With DFT-HSE06, we obtain for N on Si's site next to Pt on Si's site in diamond cubic Si (Fd-3m) (charge 0, spin 1/2, about C1 symmetry, nucleus: Si with 1 Pt at 2.34 Å and 3 Si at 2.35 to 2.40 Å, 2.34 Å from the atom with the most spin) (remark: this charge is never the stable one) a N↑ − N↓ in the atom's Voronoi cell of 0.074 electrons, a N<sub>s</sub>↑ − N<sub>s</sub>↓ in the atom's PAW sphere of 0.005 electrons, an atomic p spin population ρ<sub>p</sub> (PAW sphere) of 0.019 electrons and an integrated d spin density inside the atomic PAW sphere of 0.003 electrons.
Calculations on osmium at the silicon position (Os<sub>Si</sub>) in α-quartz silica (No. 154) (charge +1, spin 1/2, about C2 symmetry, nucleus: Os with 4 O at 1.80 to 1.83 Å, part of the defect and with the most spin) with PBEsol on HSE06 geometries yield a N↑ − N↓ in the atom's Voronoi cell of 0.581 electrons.
Calculations on a vacancy of Si in 3C-SiC (F-43m) (3C polytype, charge -1, spin 3/2, about Td symmetry, nucleus: Si with 4 C at 1.83 to 1.91 Å, 1.83 Å from the atom with the most spin, mean of 12 alike) with r²SCAN on HSE06 geometries yield a N↑ − N↓ in the atom's Voronoi cell of 0.005 electrons.
With r²SCAN on HSE06 geometries, we obtain for nitrogen on the silicon site (N<sub>Si</sub>) in beta-silicon nitride (charge +2, spin 1/2, about Cs symmetry, nucleus: Si with 4 N at 1.73 to 1.75 Å, 3.35 Å from the atom with the most spin, mean of 2 alike) a N↑ − N↓ in the atom's Voronoi cell of 0.000 electrons.
With PBEsol on HSE06 geometries, we obtain for ruthenium at the hafnium position (Ru<sub>Hf</sub>) in monoclinic hafnium oxide (charge 0, spin 1, about C1 symmetry, nucleus: Hf with 7 O at 2.04 to 2.22 Å, 3.16 Å from the atom with the most spin) a N↑ − N↓ in the atom's Voronoi cell of 0.003 electrons.